Simulation summary

| crystal | space group | system | method | result | measured |
|---|---|---|---|---|---|
| Nb4GaSb2 (101) | I4/mcm, No. 140 | 4.5 Å thick | DFT (PBEsol) | E_surf 1.72 J/m^2 | - |
| C15 TaCr2 | - | - | DFT (r2SCAN) | a-axis length 6.882 angstrom | a = 6.961 Å (MgCu2 type (C15), low-temperature form, X-ray diffraction) |
| SnTeS4 | Pmn2_1, No. 31 | - | rVV10 | calculated direct gap E_g,dir 1.010 eV | - |
| MgCu2 (10-10) | P6_3/mmc, No. 194 | 4.3 Å thick | DFT (PBEsol) | E_surf 1.33 J/m^2 | - |